Simulation summary

We ran SevenNet-l3i5 (machine-learned potential) on Co8Si3Ge [Pm] and found that its E_mix (ref. Co2Si and Co2Ge, both Pnma) is 5.986 meV/atom.
We ran DFT-HSE06 on Co8SiGe3 [Pm, monoclinic] (remark: doubtful: it includes the strain energy of another functional's geometry) and found that its E_mix (ref. Co2Si and Co2Ge, both Pnma) is 14.59 meV/atom.